| Crystal | Symmetry | Functional | Result |
|---|---|---|---|
| Pd4Pt4Ag intermetallic | I4/mmm, tetragonal | GGA-PBEsol | elastic tensor component C33 290.4 GPa; elastic tensor component C44 101.5 GPa; highest zone-center phonon frequency of the computed cell 198.3 1/cm; ΔE_mix vs. I4/mmm Pt8Ag and I4/mmm Pd8Ag -24.87 meV/atom; Poisson's ratio (Voigt–Reuss–Hill average) 0.357; longitudinal sound velocity vl (polycrystalline) 4.471 km s⁻¹ |
| Sr2CuGa intermetallic | R3m, rhombohedral | GGA-PBEsol | elastic tensor component C33 23.27 GPa; elastic tensor component C44 5.25 GPa; Drude ħω_p (rms average over x, y and z) 3.039 eV; in-plane Drude plasma frequency 3.088 eV; Drude ħω_p (c-axis component) 2.939 eV; ρ0λ averaged over transport directions 22.80 10⁻¹⁶ Ω m² |